Simulation summary

alpha-aluminum oxide, N_O–Cu_i center, q = -1, S = 1/2, approximately C1 symmetry
functional: PBEsol on HSE06 geometries
remark: this charge is never the stable one
total spin-up minus spin-down population of the Al atoms: 0.29 electrons
total spin-up minus spin-down population of the Cu atoms: 0.20 electrons
total spin-up minus spin-down population of the N atoms: 0.01 electrons
total spin-up minus spin-down population of the O atoms: 0.50 electrons

thermal ALD of CuAl2 on Al/Cu-terminated θ-CuAl2(101) from [CuCl]3, then Al(CH3)2Cl, then H2, doses: 10 Pa for 2 s then 100 Pa for 10 s then 100 Pa for 10 s, with 5 s purges
functional: a mean-field microkinetic model on r2SCAN+rVV10//rev-vdW-DF2 (worse than guessing on published processes)
remark: this model missed its lab check; growth may be false or begin too cold, as the functionals may put it too far downhill; growth from the precursor alone may be false; saturation is unsure, as dense layers rebuild the surface; unlimited, CVD-like growth from an endless supply of gas, off the film's composition; the amount may depend on the film's assumed reach; the co-reactant alone keeps depositing its own metal
net Al growth per cycle at 400 °C: 86 atoms/nm²
net Cu growth per cycle at 400 °C: 72 atoms/nm²

zinc-blende InP (space group F-43m), P on In's site next to Si on In's site, charge +2, spin 1/2, about Cs symmetry, nucleus: In with 4 P at 2.54 to 2.62 Å, 2.62 Å from the atom with the most spin, mean of 2 alike
functional: r2SCAN on HSE06 geometries
remark: the isotropic part lacks core polarization; in a test radical the isotropic part was over 25% off the all-electron value
¹¹⁵In isotropic hyperfine constant: -51.4 MHz
b(¹¹⁵In) (A∥ = a + 2b): 0.67 MHz

2H-aluminum nitride, S_N–V_Al center, minimum-energy configuration at every charge state
functional: DD-r2SCAN
remark: not checked against measurements
lowest principal elastic dipole moment at charge 0 (positive sign: defect expands the lattice): 10.8 eV
intermediate eigenvalue of the elastic dipole tensor in charge state 0 (positive for lattice expansion): 15.2 eV
highest principal component of the elastic dipole tensor, P_max (charge state 0, positive for expansion of the host): 18.0 eV

beta-Ga2O3 (space group C2/m), C on O's site next to S on O's site, charge +1, spin 1/2, on the O site with 3 Ga at a mean 1.91 Å and the O site with 3 Ga at a mean 1.91 Å, about C1 symmetry, nucleus: Ga with 5 O at 1.92 to 2.09 Å and 1 S at 2.35 Å, 3.32 Å from the atom with the most spin
functional: DD-PBE0 on HSE06 geometries
remark: this charge is never the stable one
⁶⁹Ga nuclear quadrupole coupling eQV_zz/h: 7.30 MHz
Voronoi spin population of the atom: 0.011 electrons

Si/Ti-terminated TiSi(210) with one Si atom 5.0 Å below the surface replaced by Sn, in the b < c < a setting
functional: RPBE on rescaled rev-vdW-DF2 geometries
remark: the same calculation in rev-vdW-DF2 missed its lab check on pure metals
Sn-for-Si substitution energy vs. α-Sn(s) and Si(s): 2.04 eV

reactant complex of the gas-phase protolysis Ni(tmeda)ClF + HF → Ni(tmeda)F2 + HCl, triplet; tmeda: tetramethylethylenediamine
functional: ωB97X-D3(BJ)
S − S(separated reactants) at 298 K and 1 bar: -139.9 J/(mol K)
length of the additional F-H bond between the two reactants: 1.41 Å
F–H Mayer BO (additional inter-reactant bond): 0.21
q_Hirshfeld (first reactant fragment): 0.16 e
net spin population on the first reactant fragment: 2.00

gallium zinc oxide (amorphous, 1 Ga per 2 Zn), Zn atom (bonded to 4 O; 3.20 Å from the defect) at interstitial H (charge +1; as a hydroxyl; nearest metals Ga at 2.4 Å, Zn at 2.5 Å, Zn at 2.5 Å, Zn at 2.7 Å and Zn at 2.7 Å)
functional: HSE06 on r2SCAN geometries
remark: such values missed their lab check; a learned potential made the glass; includes a lasting rearrangement of the glass; the sign means little, as η is near 1
⁶⁷Zn NMR quadrupolar coupling parameter C_Q: -5.1 MHz

indium gallium oxide (amorphous, 1 In per 5 Ga), Ga atom (bonded to 4 O; 3.65 Å from the defect) at an O vacancy (charge 0; the missing O was bonded to 3 Ga; nearest metals Ga at 1.5 Å, Ga at 1.7 Å, Ga at 1.9 Å, Ga at 3.6 Å and Ga at 3.6 Å)
functional: HSE06 on r2SCAN geometries
remark: such values missed their lab check; a learned potential made the glass
⁷¹Ga QCC (C_Q): 19.1 MHz

hydroxylated (-111) surface of monoclinic HfO2 with 2.3 terminal and 2.3 bridging OH groups per nm², C atom (in COS; bonded to O and S, and to O of the surface) of reacted COS (turned into CHO2S (with OH from the slab, on Hf)), at a coverage of 0.76/nm²
functional: r2SCAN ΔSCF on r2SCAN+rVV10 geometries
remark: not checked against measurements; other products may be lower; less sure, as electrons probably drifted into a level that the hole pulls down
binding-energy shift ΔE_b of the C 1s photoemission peak, taking C attached to both O and S in gas-phase COS as zero: -1.20 eV
final-state screening contribution to the C 1s XPS shift with respect to C bonded to O and S in gas-phase COS: -2.04 eV

reaction Ru(cymene)(chd)* → Ru(chd)* + cymene* on Ru(0001) precovered with 5.0 H per nm², 1.59 nm² cell, chd: 1,3-cyclohexadiene, cymene: p-cymene
functional: r2SCAN+rVV10//rev-vdW-DF2
remark: the same calculation in rev-vdW-DF2 missed its lab check on clean surfaces' barriers; the search may have missed a lower arrangement of the layer; any barrier to entering the layer is left out; DFT didn't follow the whole path
energy of the activated complex relative to the reactant in the gas phase: -1.13 eV

non-crystalline InGaZnO4 formed by cooling at 3 kelvin per picosecond, O atom (bonded to 1 In, 1 Ga and 1 Zn; 3.85 Å from the defect) at interstitial H (charge -1; as a hydroxyl; nearest metals Zn at 2.5 Å, In at 2.5 Å, Zn at 2.5 Å, In at 2.6 Å and Zn at 2.6 Å)
functional: r2SCAN
remark: not checked against measurements; a learned potential made the glass; it may ionize in a larger cell; metals trap two of the electrons, and in HSE06 such forms are almost never as stable as charge +1; includes a lasting rearrangement of the glass; without the cell's charged background, about 0.2 eV higher per unit of positive charge; with the core hole its sign may differ
initial-state O 1s core-level binding energy shift relative to the O average in the defect-free film: -0.26 eV
O 1s BE shift (initial state only, same atom, defective minus pristine): -0.17 eV